{"formula": "Cu(111) (clean surface)", "case": "surface Cu atom (bonded to 9 Cu, and to Cl and Mo of the adsorbate; level with the adsorbate-free surface's top heavy atom; one of 2 alike) beside reacted MoOCl4 (split into Cl3MoO (on Cu) and Cl (on Cu)), surface coverage 1.14 nm⁻²", "xc": "PBEsol ΔSCF on r2SCAN+rVV10 geometries", "remark": "its lab check passed, but had no case like this; other products may be lower", "core-level Cu 2p3/2 binding energy (from the Fermi level, calibrated to one measured line) [eV]": 932.61, "core-level Cu 2p3/2 binding-energy shift (relative to the substrate's own line) [eV]": -0.20}